First-principles data

We ran PBEsol on C at the N position in wurtzite AlN (biaxial ε∥ = -0.5% on (0001), 25% C) and found that its lattice parameter a is 3.098 Å, its cell parameter along the c axis is 5.215 Å, its average distance from the dopant site to its 4 nearest neighbors is 1.998 Å and its relative variation of the volume per atom is 4.332 %.